Computed values

At the DFT (r2SCAN) level, an O atom (bonded to 1 In, 1 Ga and 1 Zn; 2.70 Å from the defect) at an O vacancy holding one H (charge +1; as H on metal; the missing O was bonded to 3 In and 1 Ga; nearest metals In at 1.9 Å, In at 2.1 Å, Ga at 2.4 Å, In at 2.4 Å and Ga at 3.3 Å) in glassy InGaZnO4 (remark: not checked against measurements; a learned potential made the glass; includes a lasting rearrangement of the glass; without the cell's charged background, about 0.2 eV higher per unit of positive charge; with the core hole its sign may differ) shows an O 1s XPS binding energy shift (initial-state approximation) referenced to the mean of all O sites in the defect-free film of -0.45 eV and a ΔE_B(O 1s, initial state) with respect to the same site in the defect-free cell of -0.27 eV.